{"formula": "the aqueous cleavage of the Si-C bond of SiF3-CH3 (a cluster model of a low-k organosilicate) by OH⁻", "case": "4 further explicit waters, etchant at 1 mol/L, associative path", "xc": "ωB97M-V/C-PCM//B3LYP-D4", "remark": "this method missed its lab check", "Gibbs free energy of association of the separated reactants into the reactant complex at 25 °C [kJ/mol]": 38.9, "Gibbs energy change from the separated reactants to the first intermediate (adduct) at 25 °C [kJ/mol]": -46.0, "Gibbs free energy of TS2 (Si–O bond formation) relative to the separated reactants at 25 °C [kJ/mol]": -5.4, "Gibbs free energy of the second intermediate (adduct) relative to the separated reactants at 25 °C [kJ/mol]": -6.6, "Gibbs energy of the third transition state relative to the separated reactants (Si-C breaks and H transfer, 25 °C) [kJ/mol]": 90.8, "Gibbs free energy of the product complex relative to the separated reactants at 25 °C [kJ/mol]": -156.1}
{"formula": "aqueous cleavage of the Si-N bond of Si(NH2)3-NHSiH3 (a cluster model of silicon nitride) by acetic acid", "case": "3 further explicit waters, etchant at 1 mol/L, associative path", "xc": "PBE0-D3(BJ)/SMD//B3LYP-D4", "remark": "this method missed its lab check", "Gibbs free energy of association of the separated reactants into the reactant complex at 25 °C [kJ/mol]": -2.8, "Gibbs energy of activation for TS1 measured from the separated reactants (Si-O formation and H transfer, 25 °C) [kJ/mol]": 33.6, "Gibbs energy change from the separated reactants to the first intermediate (adduct) at 25 °C [kJ/mol]": -9.6, "Gibbs free energy of TS2 (2 H transfers) relative to the separated reactants at 25 °C [kJ/mol]": 5.0, "Gibbs free energy of the second intermediate (adduct) relative to the separated reactants at 25 °C [kJ/mol]": -47.1, "TS3 free energy referenced to the free reactants (Si-O bond making, 25 °C) [kJ/mol]": 6.5}
{"formula": "Si–N bond cleavage by aqueous NH2O⁻ in the silicon nitride cluster model Si(OH)3-N(SiH3)2", "case": "3 further explicit waters, etchant at 1 mol/L, associative path", "xc": "PBE0-D3(BJ)/SMD//B3LYP-D4", "remark": "this method missed its lab check", "Gibbs free energy of association of the separated reactants into the reactant complex at 25 °C [kJ/mol]": -32.2, "relative Gibbs energy of TS1 (Si-O formation, 25 °C, separated reactants taken as zero) [kJ/mol]": 20.4, "ΔG(separated reactants → intermediate adduct) at 25 °C [kJ/mol]": -1.9, "G(TS2) − G(separated reactants) for the Si–N bond-breaking step at 25 °C [kJ/mol]": 46.7, "Gibbs free energy of the product complex relative to the separated reactants at 25 °C [kJ/mol]": -35.4}
{"formula": "the aqueous cleavage of the Si-Br bond of Si(SiH3)3-Br (a cluster model of silicon after a halogen's etch) by water", "case": "3 further explicit waters, in pure water, associative path", "xc": "r²SCAN-D4/SMD//B3LYP-D4", "remark": "this method missed its lab check", "Gibbs free energy of association of the separated reactants into the reactant complex at 25 °C [kJ/mol]": 22.0, "ΔG(separated reactants → intermediate adduct) at 25 °C [kJ/mol]": 12.3, "ΔG‡ of the second TS (Si–Br scission with H transfer, 25 °C) measured from the separated reactants [kJ/mol]": 13.5, "Gibbs free energy of the product complex relative to the separated reactants at 25 °C [kJ/mol]": -5.4}
{"formula": "the aqueous cleavage of the Sn-O bond of Sn(OH)3-OGa(OH)2(H2O) (a cluster model of an oxide of In, Ga, Zn or Sn, such as IGZO or ITO) by HF2⁻", "case": "3 further explicit waters, etchant at 1 mol/L, a path on which the metal first binds the new group", "xc": "ωB97M-V/SMD//B3LYP-D4", "remark": "this method missed its lab check; includes the metal's uptake of water; the metal may hold too few waters; forms with a further bridge, which can be much lower, were left out", "Gibbs free energy of association of the separated reactants into the reactant complex at 25 °C [kJ/mol]": -58.0, "relative Gibbs energy of TS1 (Sn-F formation, 25 °C, separated reactants taken as zero) [kJ/mol]": -16.7, "Gibbs energy with respect to the infinitely separated reactants of the intermediate with the bond intact and a new group other than water coordinated to the metal at 25 °C [kJ/mol]": -87.0, "G(TS2) − G(separated reactants) for the Sn–O bond-breaking step at 25 °C [kJ/mol]": -43.3, "Gibbs free energy of the product complex relative to the separated reactants at 25 °C [kJ/mol]": -99.9}
{"formula": "aqueous Si(OH)3-OSi(OH)3 + HF reaction (Si–O cleavage, SiO2 cluster model)", "case": "3 further explicit waters, etchant at 1 mol/L, associative path", "xc": "r²SCAN-D4/SMD//B3LYP-D4", "remark": "this method missed its lab check", "Gibbs free energy of association of the separated reactants into the reactant complex at 25 °C [kJ/mol]": 2.7, "relative Gibbs energy of TS1 (Si-F formation, 25 °C, separated reactants taken as zero) [kJ/mol]": 47.8, "Gibbs energy change from the separated reactants to the first intermediate (adduct) at 25 °C [kJ/mol]": 24.4, "ΔG of TS2 vs. separated reactants (H transfer, 25 °C) [kJ/mol]": 24.5, "Gibbs free energy of the second intermediate (adduct) relative to the separated reactants at 25 °C [kJ/mol]": 25.8, "ΔG(separated reactants → Si-O cleavage TS3) at 25 °C [kJ/mol]": 34.6}
{"formula": "HF/H3PO4-induced Si–O scission in Si(OSiH3)2(OH)-OSiH3 (a cluster mimicking SiO2) in aqueous medium", "case": "3 further explicit waters, etchant at 1 mol/L, its parts already together, associative path", "xc": "LC-ωPBE-D3(BJ)/SMD//B3LYP-D4", "remark": "this method missed its lab check", "Gibbs free energy of association of the separated reactants into the reactant complex at 25 °C [kJ/mol]": 32.4, "relative Gibbs energy of TS1 (Si-F formation, 25 °C, separated reactants taken as zero) [kJ/mol]": 66.2, "Gibbs energy change from the separated reactants to the first intermediate (adduct) at 25 °C [kJ/mol]": 44.7, "Gibbs free energy of the second intermediate (adduct) relative to the separated reactants at 25 °C [kJ/mol]": 37.9, "ΔG(separated reactants → Si-O cleavage TS3) at 25 °C [kJ/mol]": 43.8, "Gibbs free energy of the product complex relative to the separated reactants at 25 °C [kJ/mol]": 22.2}
{"formula": "the aqueous cleavage of the Si-N bond of Si(NH2)(OH)2-N(SiH3)2 (a cluster model of silicon nitride) by OH⁻", "case": "3 further explicit waters, etchant at 1 mol/L, associative path", "xc": "LC-ωPBE-D3(BJ)/SMD//B3LYP-D4", "remark": "this method missed its lab check", "Gibbs free energy of association of the separated reactants into the reactant complex at 25 °C [kJ/mol]": 2.3, "Gibbs energy of activation for TS1 measured from the separated reactants (Si-O formation and H transfer, 25 °C) [kJ/mol]": 48.5, "Gibbs energy change from the separated reactants to the first intermediate (adduct) at 25 °C [kJ/mol]": 25.0, "ΔG of TS2 vs. separated reactants (H transfer, 25 °C) [kJ/mol]": 40.2, "Gibbs free energy of the second intermediate (adduct) relative to the separated reactants at 25 °C [kJ/mol]": 23.8, "Gibbs energy ΔG at 25 °C of the third intermediate (an adduct) referenced to infinitely separated reactants [kJ/mol]": 5.8}
{"formula": "HF-aided reaction of Si(NHSiH3)2(OH)-NHSiH3 (SiN cluster model) with liquid water to break the Si-N bond", "case": "3 further explicit waters, etchant at 1 mol/L, associative path", "xc": "r²SCAN-D4/SMD//B3LYP-D4", "remark": "this method missed its lab check", "Gibbs free energy of association of the separated reactants into the reactant complex at 25 °C [kJ/mol]": 15.5, "relative Gibbs energy of TS1 (Si-O formation, 25 °C, separated reactants taken as zero) [kJ/mol]": 60.5, "ΔG(separated reactants → intermediate adduct) at 25 °C [kJ/mol]": 43.6, "Gibbs free energy of the product complex relative to the separated reactants at 25 °C [kJ/mol]": -31.4}
{"formula": "the aqueous cleavage of the Sn-O bond of Sn(OH)3-OIn(OH)2(H2O) (a cluster model of an oxide of In, Ga, Zn or Sn, such as IGZO or ITO) by HF2⁻", "case": "3 further explicit waters, etchant at 1 mol/L, a path on which the metal first binds the new group", "xc": "ωB97M-V/C-PCM//B3LYP-D4", "remark": "this method missed its lab check; includes the metal's uptake of water; the metal may hold too few waters; forms with a further bridge, which can be much lower, were left out", "Gibbs free energy of association of the separated reactants into the reactant complex at 25 °C [kJ/mol]": -74.1, "Gibbs energy of activation for TS1 measured from the separated reactants (Sn-F formation and H transfer, 25 °C) [kJ/mol]": -69.8, "ΔG for forming the first intermediate, with the bond unbroken and a new non-water ligand on the metal, from the separate reactants at 25 °C [kJ/mol]": -121.0, "Gibbs free energy of TS2 (Sn–F bond formation) relative to the separated reactants at 25 °C [kJ/mol]": -81.1, "ΔG of the second intermediate vs. separated reactants (bond intact, new ligand other than H2O on the metal, 25 °C) [kJ/mol]": -147.0, "ΔG(separated reactants → Sn-O cleavage TS3) at 25 °C [kJ/mol]": -96.4}
{"formula": "aqueous GaCl2(H2O)-AsH2 + HF reaction (Ga–As cleavage, GaAs cluster model)", "case": "3 further explicit waters, etchant at 1 mol/L, a path on which the metal first binds the new group", "xc": "ωB97M-V/C-PCM//B3LYP-D4", "remark": "this method missed its lab check; includes the metal's uptake of water; the metal may hold too few waters", "Gibbs free energy of association of the separated reactants into the reactant complex at 25 °C [kJ/mol]": 5.5, "Gibbs energy of activation for TS1 measured from the separated reactants (Ga-F formation and H transfer, 25 °C) [kJ/mol]": 30.6, "ΔG for forming the first intermediate, with the bond unbroken and a new non-water ligand on the metal, from the separate reactants at 25 °C [kJ/mol]": 4.1, "ΔG of TS2 vs. separated reactants (H transfer, 25 °C) [kJ/mol]": 59.3, "ΔG of the second intermediate vs. separated reactants (bond intact, new ligand other than H2O on the metal, 25 °C) [kJ/mol]": 8.5, "Gibbs free energy of the product complex relative to the separated reactants at 25 °C [kJ/mol]": -11.1}
{"formula": "aqueous reaction Si(NH2)3-N(SiH3)2 + HF + H3O⁺ (Si–N cleavage, silicon nitride cluster model)", "case": "3 further explicit waters, etchant at 1 mol/L, its parts already together, associative path", "xc": "ωB97M-V/C-PCM//B3LYP-D4", "remark": "this method missed its lab check", "Gibbs free energy of association of the separated reactants into the reactant complex at 25 °C [kJ/mol]": -25.5, "relative Gibbs energy of TS1 (Si-O formation, 25 °C, separated reactants taken as zero) [kJ/mol]": -24.9, "Gibbs energy change from the separated reactants to the first intermediate (adduct) at 25 °C [kJ/mol]": -39.9, "Gibbs free energy of the second intermediate (adduct) relative to the separated reactants at 25 °C [kJ/mol]": -92.4, "Gibbs energy ΔG at 25 °C of the third intermediate (an adduct) referenced to infinitely separated reactants [kJ/mol]": -86.0, "Gibbs free energy of TS4 (Si–F bond formation) relative to the separated reactants at 25 °C [kJ/mol]": -60.0}
{"formula": "the aqueous cleavage of the Si-O bond of Si(CH3)-O at a corner of the cage Si4O6, whose other corners bear H (a cluster model of a low-k organosilicate) by HF", "case": "3 further explicit waters, etchant at 1 mol/L, associative path", "xc": "LC-ωPBE-D3(BJ)/SMD//B3LYP-D4", "remark": "this method missed its lab check", "Gibbs free energy of association of the separated reactants into the reactant complex at 25 °C [kJ/mol]": 34.0, "Gibbs energy of activation for TS1 measured from the separated reactants (Si-F formation and H transfer, 25 °C) [kJ/mol]": 61.0, "ΔG(separated reactants → intermediate adduct) at 25 °C [kJ/mol]": 57.8, "Gibbs free energy of the product complex relative to the separated reactants at 25 °C [kJ/mol]": -42.5}
{"formula": "HF2⁻ attack on a Ge(SiH3)(OH)2-SiH3 cluster representing SiGe with Ge–Si bond rupture in aqueous medium", "case": "no further explicit waters, etchant at 1 mol/L, associative path", "xc": "ωB97M-V/SMD//B3LYP-D4", "remark": "this method missed its lab check; with so few waters the separated reactants lie too high, so the etchant seems too reactive", "Gibbs free energy of association of the separated reactants into the reactant complex at 25 °C [kJ/mol]": 3.2, "relative Gibbs energy of TS1 (Ge-F formation, 25 °C, separated reactants taken as zero) [kJ/mol]": 48.1, "Gibbs energy change from the separated reactants to the first intermediate (adduct) at 25 °C [kJ/mol]": 21.0, "G(TS2) − G(separated reactants) for the Ge–Si bond-breaking step at 25 °C [kJ/mol]": 115.9, "ΔG(IM2) relative to isolated reactants (bond cleaved, new group on central atom, T = 25 °C) [kJ/mol]": 107.9, "ΔG(TS3, 2 H transfers) vs. separated reactants at 25 °C [kJ/mol]": 108.4}
{"formula": "oxidation of the Si–Ge bond in the SiGe cluster model SiH2(GeH3)-GeH3 by H2O2 in aqueous solution", "case": "3 further explicit waters, etchant at 1 mol/L, multistep oxidation", "xc": "r²SCAN-D4/SMD//B3LYP-D4", "remark": "this method missed its lab check", "Gibbs free energy of association of the separated reactants into the reactant complex at 25 °C [kJ/mol]": 30.8, "ΔG(separated reactants → intermediate adduct) at 25 °C [kJ/mol]": 87.6, "relative free energy ΔG of transition state 2 (H transfer accompanying Ge–O formation and rupture of Si–Ge and O–O) at 25 °C with the separated reactants taken as zero [kJ/mol]": 90.6, "Gibbs free energy of the product complex relative to the separated reactants at 25 °C [kJ/mol]": -384.3}
{"formula": "Si-Ge bond breaking by H2O in the water-solvated Si(GeH3)F2-GeH3 cluster model of SiGe", "case": "3 further explicit waters, in pure water, associative path", "xc": "ωB97M-V/SMD//B3LYP-D4", "remark": "this method missed its lab check", "Gibbs free energy of association of the separated reactants into the reactant complex at 25 °C [kJ/mol]": 19.7, "Gibbs free energy of the first transition state (Si-O bond formation and 2 H transfers) relative to the separated reactants at 25 °C [kJ/mol]": 53.4, "Gibbs energy change from the separated reactants to the first intermediate (adduct) at 25 °C [kJ/mol]": 29.8, "G(TS2) − G(separated reactants) for the Si–Ge bond-breaking step at 25 °C [kJ/mol]": 62.0, "ΔG(IM2) relative to isolated reactants (bond cleaved, new group on central atom, T = 25 °C) [kJ/mol]": 44.7, "Gibbs free energy of the product complex relative to the separated reactants at 25 °C [kJ/mol]": -88.9}
{"formula": "aqueous cleavage of the Si-H bond of SiH(SiH3)2-H (a cluster model of silicon) by HF2⁻ with NH4⁺", "case": "3 further explicit waters, etchant at 1 mol/L, its parts already together, associative path", "xc": "ωB97M-V/C-PCM//B3LYP-D4", "remark": "this method missed its lab check", "Gibbs free energy of association of the separated reactants into the reactant complex at 25 °C [kJ/mol]": 36.2, "Gibbs free energy of the first transition state (Si-F bond formation and 2 H transfers) relative to the separated reactants at 25 °C [kJ/mol]": 81.7, "ΔG(separated reactants → intermediate adduct) at 25 °C [kJ/mol]": 75.0, "relative Gibbs energy of TS2 (Si-H cleavage and H transfer, 25 °C, separated reactants = 0) [kJ/mol]": 88.9, "Gibbs free energy of the product complex relative to the separated reactants at 25 °C [kJ/mol]": -38.7}
{"formula": "the aqueous cleavage of the Ge-Ge bond of GeH2(GeH3)-GeH3 (a cluster model of germanium) by water (helped by NH3)", "case": "3 further explicit waters, etchant at 1 mol/L, direct path with no adduct", "xc": "LC-ωPBE-D3(BJ)/SMD//B3LYP-D4", "remark": "this method missed its lab check", "Gibbs free energy of association of the separated reactants into the reactant complex at 25 °C [kJ/mol]": 26.1, "ΔG(INT) relative to isolated reactants (bond cleaved, new group on central atom, T = 25 °C) [kJ/mol]": 129.0, "ΔG of TS2 vs. separated reactants (H transfer, 25 °C) [kJ/mol]": 145.5, "Gibbs free energy of the product complex relative to the separated reactants at 25 °C [kJ/mol]": 40.2}
{"formula": "aqueous-phase rupture of the Si–Ge linkage in SiH2(GeH3)-GeH3, a cluster mimicking SiGe, by a pair of HF molecules", "case": "3 further explicit waters, etchant at 1 mol/L, its parts already together, direct path with no adduct", "xc": "ωB97M-V/SMD//B3LYP-D4", "remark": "this method missed its lab check", "Gibbs free energy of association of the separated reactants into the reactant complex at 25 °C [kJ/mol]": 29.1, "Gibbs energy of activation Δ‡G with respect to the separate reactants (Si-F forms as Si-Ge breaks, transfer of 5 H, T = 25 °C) [kJ/mol]": 106.5, "Gibbs free energy of the product complex relative to the separated reactants at 25 °C [kJ/mol]": -35.5}
{"formula": "aqueous cleavage of the Sn-O bond of Sn(CH3)(OH)2-OSn(OH)2CH3 (a cluster model of a tin-oxo resist) by H2O2 (keeping its O-O bond)", "case": "3 further explicit waters, etchant at 1 mol/L, a path on which the metal first binds the new group", "xc": "ωB97M-V/C-PCM//B3LYP-D4", "remark": "this method missed its lab check; includes the metal's uptake of water; the metal may hold too few waters; forms with a further bridge, which can be much lower, were left out", "Gibbs free energy of association of the separated reactants into the reactant complex at 25 °C [kJ/mol]": -18.8, "Gibbs free energy of the first transition state (Sn-O bond formation and 2 H transfers) relative to the separated reactants at 25 °C [kJ/mol]": -3.4, "ΔG for forming the first intermediate, with the bond unbroken and a new non-water ligand on the metal, from the separate reactants at 25 °C [kJ/mol]": -22.7, "Gibbs free energy of TS2 (2 H transfers) relative to the separated reactants at 25 °C [kJ/mol]": 13.0, "ΔG of the second intermediate vs. separated reactants (bond intact, new ligand other than H2O on the metal, 25 °C) [kJ/mol]": -4.2, "ΔG(separated reactants → Sn-O cleavage TS3) at 25 °C [kJ/mol]": 14.3}
{"formula": "reaction of H2O2 with Si(OSiH3)2F–OSiH3 (model compound for SiO2) in water that cleaves the Si–O linkage but not the reagent's O–O bond", "case": "3 further explicit waters, etchant at 1 mol/L, associative path", "xc": "ωB97M-V/SMD//B3LYP-D4", "remark": "this method missed its lab check", "Gibbs free energy of association of the separated reactants into the reactant complex at 25 °C [kJ/mol]": 30.8, "Gibbs energy change from the separated reactants to the first intermediate (adduct) at 25 °C [kJ/mol]": 58.9, "ΔG of TS2 vs. separated reactants (H transfer, 25 °C) [kJ/mol]": 78.7, "Gibbs free energy of the second intermediate (adduct) relative to the separated reactants at 25 °C [kJ/mol]": 78.5, "ΔG(separated reactants → Si-O cleavage TS3) at 25 °C [kJ/mol]": 80.2, "Gibbs free energy of the product complex relative to the separated reactants at 25 °C [kJ/mol]": 60.7}
{"formula": "F⁻-induced Sc–N bond scission in the ScN model cluster Sc(OH)2(H2O)-NHSc(OH)2(H2O) in water", "case": "3 further explicit waters, etchant at 1 mol/L, a path on which the metal first binds the new group", "xc": "PBE0-D3(BJ)/SMD//B3LYP-D4", "remark": "this method missed its lab check; includes the metal's uptake of water; the metal may hold too few waters; forms with a further bridge, which can be much lower, were left out", "Gibbs free energy of association of the separated reactants into the reactant complex at 25 °C [kJ/mol]": -21.7, "relative Gibbs energy of TS1 (Sc-F formation, 25 °C, separated reactants taken as zero) [kJ/mol]": -0.3, "Gibbs energy with respect to the infinitely separated reactants of the intermediate with the bond intact and a new group other than water coordinated to the metal at 25 °C [kJ/mol]": -57.3, "ΔG‡ of the second TS (Sc–N scission with H transfer, 25 °C) measured from the separated reactants [kJ/mol]": -17.9, "Gibbs free energy of the product complex relative to the separated reactants at 25 °C [kJ/mol]": -97.3}
{"formula": "the aqueous cleavage of the Si-O bond of Si(OSi(OH)3)2F-OSi(OH)3 (a cluster model of SiO2) by HF", "case": "3 further explicit waters, etchant at 1 mol/L, associative path", "xc": "LC-ωPBE-D3(BJ)/SMD//B3LYP-D4", "remark": "this method missed its lab check", "Gibbs free energy of association of the separated reactants into the reactant complex at 25 °C [kJ/mol]": 11.8, "Gibbs energy of activation for TS1 measured from the separated reactants (Si-F formation and H transfer, 25 °C) [kJ/mol]": 55.3, "Gibbs energy change from the separated reactants to the first intermediate (adduct) at 25 °C [kJ/mol]": 36.1, "ΔG of TS2 vs. separated reactants (H transfer, 25 °C) [kJ/mol]": 46.1, "Gibbs free energy of the second intermediate (adduct) relative to the separated reactants at 25 °C [kJ/mol]": 44.8, "ΔG(separated reactants → Si-O cleavage TS3) at 25 °C [kJ/mol]": 47.7}
{"formula": "Si–Si oxidation reaction between the HO2⁻ anion and the Si(OH)3–SiH3 molecular cluster model of silicon in water", "case": "6 further explicit waters, etchant at 1 mol/L, multistep oxidation", "xc": "PBE0-D3(BJ)/SMD//B3LYP-D4", "remark": "this method missed its lab check", "Gibbs free energy of association of the separated reactants into the reactant complex at 25 °C [kJ/mol]": -14.1, "relative Gibbs energy of TS1 (Si-O formation, 25 °C, separated reactants taken as zero) [kJ/mol]": 27.6, "ΔG(separated reactants → intermediate adduct) at 25 °C [kJ/mol]": 7.7, "G(TS2) − G(separated reactants) for Si–O bond making, Si–Si and O–O bond breaking and H transfer at 25 °C [kJ/mol]": 26.0, "Gibbs free energy of the product complex relative to the separated reactants at 25 °C [kJ/mol]": -537.7}
{"formula": "neutral hydrolysis of the Si–H bond of SiGeSn in aqueous media (cluster model: Si(SiH3)(SnH3)(OH)–H)", "case": "3 further explicit waters, in pure water, direct path with no adduct", "xc": "r²SCAN-D4/SMD//B3LYP-D4", "remark": "this method missed its lab check", "Gibbs free energy of association of the separated reactants into the reactant complex at 25 °C [kJ/mol]": 10.1, "Gibbs energy of activation Δ‡G from separated reactants (silicon–oxygen bond formation, silicon–hydrogen bond cleavage and 3 hydrogen transfers, T = 25 °C) [kJ/mol]": 89.1, "Gibbs free energy of the product complex relative to the separated reactants at 25 °C [kJ/mol]": -67.5}
{"formula": "aqueous cleavage of the Si-N bond of Si(OH)2-NH in the ring Si(OH)2NH(SiH2NH)2 (a cluster model of silicon nitride) by F⁻", "case": "3 further explicit waters, etchant at 1 mol/L, associative path", "xc": "ωB97M-V/C-PCM//B3LYP-D4", "remark": "this method missed its lab check", "Gibbs free energy of association of the separated reactants into the reactant complex at 25 °C [kJ/mol]": 18.4, "relative Gibbs energy of TS1 (Si-F formation, 25 °C, separated reactants taken as zero) [kJ/mol]": 46.3, "Gibbs energy change from the separated reactants to the first intermediate (adduct) at 25 °C [kJ/mol]": 38.8, "ΔG of TS2 vs. separated reactants (H transfer, 25 °C) [kJ/mol]": 63.7, "Gibbs free energy of the second intermediate (adduct) relative to the separated reactants at 25 °C [kJ/mol]": 61.9, "Gibbs free energy of the product complex relative to the separated reactants at 25 °C [kJ/mol]": -11.1}
{"formula": "H2F3⁻ attack on a Si(OH)2F-OSi(OH)3 cluster representing SiO2 with Si–O bond rupture in aqueous medium", "case": "3 further explicit waters, etchant at 1 mol/L, associative path", "xc": "r²SCAN-D4/SMD//B3LYP-D4", "remark": "this method missed its lab check", "Gibbs free energy of association of the separated reactants into the reactant complex at 25 °C [kJ/mol]": -18.5, "Gibbs free energy of the first transition state (Si-F bond formation and 2 H transfers) relative to the separated reactants at 25 °C [kJ/mol]": 5.4, "Gibbs energy change from the separated reactants to the first intermediate (adduct) at 25 °C [kJ/mol]": -11.9, "ΔG of TS2 vs. separated reactants (H transfer, 25 °C) [kJ/mol]": 7.9, "Gibbs free energy of the second intermediate (adduct) relative to the separated reactants at 25 °C [kJ/mol]": 7.4, "ΔG(separated reactants → Si-O cleavage TS3) at 25 °C [kJ/mol]": 12.3}
{"formula": "HF2⁻ attack on a Si(OH)3-OSi(OH)3 cluster representing SiO2 with Si–O bond rupture in aqueous medium", "case": "3 further explicit waters, etchant at 1 mol/L, associative path", "xc": "ωB97M-V/C-PCM//B3LYP-D4", "remark": "this method missed its lab check", "Gibbs free energy of association of the separated reactants into the reactant complex at 25 °C [kJ/mol]": -9.8, "Gibbs energy of activation for TS1 measured from the separated reactants (Si-F formation and H transfer, 25 °C) [kJ/mol]": 39.6, "Gibbs energy change from the separated reactants to the first intermediate (adduct) at 25 °C [kJ/mol]": 19.5, "ΔG of TS2 vs. separated reactants (H transfer, 25 °C) [kJ/mol]": 25.5, "Gibbs free energy of the second intermediate (adduct) relative to the separated reactants at 25 °C [kJ/mol]": 23.3, "ΔG(separated reactants → Si-O cleavage TS3) at 25 °C [kJ/mol]": 30.0}
{"formula": "H3O⁺-mediated Si–N hydrolysis in the SiN_x cluster model Si(NHSiH3)(NH2)2-NHSiH3 in aqueous acid", "case": "3 further explicit waters, etchant at 1 mol/L, associative path", "xc": "LC-ωPBE-D3(BJ)/SMD//B3LYP-D4", "remark": "this method missed its lab check", "Gibbs free energy of association of the separated reactants into the reactant complex at 25 °C [kJ/mol]": -13.3, "relative Gibbs energy of TS1 (Si-O formation, 25 °C, separated reactants taken as zero) [kJ/mol]": 1.7, "Gibbs energy change from the separated reactants to the first intermediate (adduct) at 25 °C [kJ/mol]": -14.8, "Gibbs free energy of TS2 (3 H transfers) relative to the separated reactants at 25 °C [kJ/mol]": -0.7, "Gibbs free energy of the second intermediate (adduct) relative to the separated reactants at 25 °C [kJ/mol]": -63.4, "Gibbs energy ΔG at 25 °C of the third intermediate (an adduct) referenced to infinitely separated reactants [kJ/mol]": 3.8}
{"formula": "Si-N bond breaking by H2O in the water-solvated Si(CH3)(NH2)2-NHSiH3 cluster model of SiCN", "case": "3 further explicit waters, in pure water, associative path", "xc": "r²SCAN-D4/SMD//B3LYP-D4", "remark": "this method missed its lab check", "Gibbs free energy of association of the separated reactants into the reactant complex at 25 °C [kJ/mol]": 6.8, "relative Gibbs energy of TS1 (Si-O formation, 25 °C, separated reactants taken as zero) [kJ/mol]": 65.7, "Gibbs energy change from the separated reactants to the first intermediate (adduct) at 25 °C [kJ/mol]": -7.7, "ΔG of TS2 vs. separated reactants (H transfer, 25 °C) [kJ/mol]": 26.7, "Gibbs free energy of the second intermediate (adduct) relative to the separated reactants at 25 °C [kJ/mol]": 19.2, "Gibbs energy ΔG at 25 °C of the third intermediate (an adduct) referenced to infinitely separated reactants [kJ/mol]": 8.6}
{"formula": "hydrolysis of the Si–N bond in the silicon nitride cluster model Si(NHSiH3)3-NH2 by water in aqueous solution", "case": "3 further explicit waters, in pure water, associative path", "xc": "LC-ωPBE-D3(BJ)/SMD//B3LYP-D4", "remark": "this method missed its lab check", "Gibbs free energy of association of the separated reactants into the reactant complex at 25 °C [kJ/mol]": 19.1, "relative Gibbs energy of TS1 (Si-O formation, 25 °C, separated reactants taken as zero) [kJ/mol]": 85.3, "ΔG(separated reactants → intermediate adduct) at 25 °C [kJ/mol]": 5.1, "Gibbs free energy of the product complex relative to the separated reactants at 25 °C [kJ/mol]": -35.0}
{"formula": "the aqueous cleavage of the Si-C bond of SiF3-CH3 (a cluster model of a low-k organosilicate) by NH2O⁻", "case": "3 further explicit waters, etchant at 1 mol/L, associative path", "xc": "ωB97M-V/SMD//B3LYP-D4", "remark": "this method missed its lab check", "Gibbs free energy of association of the separated reactants into the reactant complex at 25 °C [kJ/mol]": 29.8, "Gibbs energy of activation for TS1 measured from the separated reactants (Si-O formation and H transfer, 25 °C) [kJ/mol]": 32.5, "Gibbs energy change from the separated reactants to the first intermediate (adduct) at 25 °C [kJ/mol]": -58.4, "free energy of the second transition state (Si–O bond formation and hydrogen transfer) with respect to the isolated reactants at 25 °C [kJ/mol]": 65.5, "Gibbs free energy of the second intermediate (adduct) relative to the separated reactants at 25 °C [kJ/mol]": -23.2, "Gibbs energy of the third transition state relative to the separated reactants (Si-C breaks and H transfer, 25 °C) [kJ/mol]": 53.0}